Task: estimate the r²SCAN result for a neutral Hf vacancy in Hf2CSb (P63/mmc) (32-atom cell).
Answer: mean outward shift of the defect site's first shell of neighbours 0.123 Å and largest shift of a host atom 0.123 Å

Task: estimate the r²SCAN result for a neutral sulfur-site vacancy in Nb4B2SnS (P-6m2) (32 atoms/cell).
Answer: mean outward shift of the defect site's first shell of neighbours 0.019 Å and largest shift of a host atom 0.040 Å

Q: What does r²SCAN give for neutral nickel on the cobalt site (site 1 of 2) in Co3Ni4Cu (P2/m) (32 atoms/cell)?
A: The mean outward shift of the defect site's first shell of neighbours is 0.002 Å and the largest shift of a host atom is 0.017 Å.

Q: What does r²SCAN give for a neutral C vacancy in Ti4GeC2P (P-6m2) (32-atom cell)?
A: The mean outward shift of the defect site's first shell of neighbours is 0.072 Å and the largest shift of a host atom is 0.075 Å.

Q: What does r²SCAN give for a neutral phosphorus-site vacancy (site 1 of 4) in Ga4Al3P4As3 (Imm2) (28 atoms/cell)?
A: The mean outward shift of the defect site's first shell of neighbours is -0.112 Å and the largest shift of a host atom is 0.747 Å.

Q: What does r²SCAN give for a neutral copper-site vacancy in LaPtCu4 (F-43m) (24 atoms/cell)?
A: The mean outward shift of the defect site's first shell of neighbours is 0.073 Å and the largest shift of a host atom is 0.186 Å.

Task: estimate the r²SCAN result for a neutral Pd vacancy (next to 1 Au, 8 Pd and 3 Sb) in Pd6AuSb2 (C2/m) (36-atom cell).
Answer: mean outward shift of the defect site's first shell of neighbours -0.058 Å and largest shift of a host atom 0.559 Å

Task: estimate the r²SCAN result for a neutral Ru vacancy in NbMo2RuN4 (P3m1) (32-atom cell).
Answer: mean outward shift of the defect site's first shell of neighbours 0.027 Å and largest shift of a host atom 0.180 Å